Calculated properties

At the PBEsol level, Sr2Ca4Te3Se3 [C2/m] shows a bulk modulus B of 43 GPa.

At the PBEsol level, Sc3Ir3Co3Al2In [Imm2] shows a bulk modulus B of 180 GPa.

According to rVV10, Pt4S2Se5Te [P3m1] has a bulk modulus B of 53 GPa.

According to HSE06, CoMo3 [Immm] has a bulk modulus B of 248 GPa.